Calculated properties

Q: What does r²SCAN+rVV10 give for a cluster of 6 Sn atoms on Ru(0001) precovered with 0.25 ML of O at hcp sites in a (2×2) pattern (most favorable stacked or standing-up configuration) (remark: the slab's magnetism may be an artefact)?
A: The r_min(Sn-Sn) within the cluster is 2.91 Å, the shortest bond length to surface Ru is 2.57 Å, the Σq_Bader over the cluster atoms is 1.99 e, the net spin magnetisation of the cluster by Hirshfeld partitioning is 0.0 μ_B and the adhesion energy relative to the free cluster frozen in its supported geometry (positive = bound) is 13.31 eV.

Q: What does r²SCAN+rVV10 give for a 4-atom Sn cluster on monolayer WSe2 (lowest heaped or upright form)?
A: The r_min(Sn-Sn) within the cluster is 2.76 Å, the shortest bond length to surface Se is 3.24 Å, the Σq_Bader over the cluster atoms is 0.14 e, the net spin magnetisation of the cluster by Hirshfeld partitioning is 1.7 μ_B and the adhesion energy relative to the free cluster frozen in its supported geometry (positive = bound) is 0.72 eV.